Formula, Space group, System, Method, Remark, Surface energy [J/m²]
Bi8AuNi3 (0001), R-3, 3.7 Å film, hybrid DFT (HSE06), doubtful: it includes the strain energy of another functional's geometry, 0.36
AlGaPt2Sr (100), I-4m2, 8.4 Å film, DFT-PBEsol, -, 1.18
Ti4MoBi, C2/m, "(010) surface, 3.4 Å film", r2SCAN+SOC, doubtful: it includes the strain energy of another functional's geometry, 1.88
AgLaSeTe (11-20), R-3m, 9.5 Å film, SevenNet-0+D3(BJ) (machine-learned potential), -, 0.65
ScCo6Ge4Si2, P6/mmm, "(10-11) surface, 11.2 Å film", vdW-DF3-opt2, doubtful: it includes the strain energy of another functional's geometry, 1.97
AuAg3S2 (010), Ibam, 12.7 Å film, DFT (r2SCAN), -, 0.27
RuMoGe (11-20), P-6m2, 10.5 Å film, HSEsol+SOC, doubtful: it includes the strain energy of another functional's geometry, 2.72
TiVC2, P63/mmc, "(11-20) surface, 7.4 Å film", DFT-PBEsol, -, 3.37
YLuO3, R-3, "(0001) surface, 5.0 Å film", HISS, doubtful: it includes the strain energy of another functional's geometry, 1.53
Al3Zn4 (0001), P6_3/m, 11.5 Å film, DFT (r2SCAN), doubtful, 0.59
Al2PSb (110), I-42d, 6.2 Å film, DFT-PBEsol, -, 0.82
Ti2NbPd, P4/mmm, "(110) surface, 6.7 Å film", DFT (r2SCAN), -, 2.13
AuCu, Pm-3m, "(110) surface, 8.6 Å film", DFT (r2SCAN), -, 1.14
Ga2Zn2Mn3 (100), C2/m, 9.0 Å film, DFT-PBEsol, -, 1.54
Ta2PdAl3, P63/mmc, "(10-10) surface, 8.9 Å film", hybrid DFT (HSE06), doubtful: it includes the strain energy of another functional's geometry, 2.29
Sn2CaS5 (010), P-1, 12.8 Å film, HISS, doubtful: it includes the strain energy of another functional's geometry, 0.41
TaCaN2 (10-10), R-3m, 4.5 Å film, MACE-MPA-0 (machine-learned potential), -, 2.29
HgS (mercury sulfide), Pmn2_1, "(100) face, 9.6 Å film", DFT (LDA), doubtful: it includes the strain energy of another functional's geometry, 0.12
Zn2HgBeS4 (11-20), R3m, 9.4 Å film, hybrid DFT (HSE06), -, 0.25
InCuPtHf (110), F-43m, 6.8 Å film, DFT-PBEsol, -, 1.63
Ti4IrAu, P4/mmm, "(110) surface, 6.4 Å film", r2SCAN+SOC, doubtful: it includes the strain energy of another functional's geometry, 2.14
MgZn3O4, I4/mmm, "(100) surface, 8.5 Å film", PBEsol+D3(BJ), doubtful: it includes the strain energy of another functional's geometry, 1.54
RhTiAs (110), F-43m, 4.1 Å film, DFT (r2SCAN), -, 1.76
Ga3Al2NP4, Cm, "(010) surface, 5.6 Å film", DFT-PBEsol, -, 0.96
CoNi3Cu3, R3m, "(11-20) surface, 4.9 Å film", EAM (force field), -, 1.93
BaMgAl2Si, Imm2, "(010) surface, 9.2 Å film", rev-vdW-DF2, doubtful: it includes the strain energy of another functional's geometry, 0.98
NbNi, P4/mmm, "(110) surface, 3.8 Å film", PET-OMat-S (machine-learned potential), -, 2.04
BiAs3Se6 (100), P2_1/m, 21.9 Å film, HISS, doubtful: it includes the strain energy of another functional's geometry, 0.15
Al2Ti6C (111), Fm-3m, 18.9 Å film, hybrid DFT (HSE06), doubtful: it includes the strain energy of another functional's geometry, 1.82
Rh3Ta2 (010), Fdd2, 6.6 Å film, hybrid DFT (HSE06), doubtful: it includes the strain energy of another functional's geometry, 2.89
Cr2La3N6 (101), I4/mmm, 11.2 Å film, hybrid DFT (HSE06), doubtful: it includes the strain energy of another functional's geometry, 0.80
Co3TaTi2 (001), Imma, 17.6 Å film, EAM (force field), -, 2.11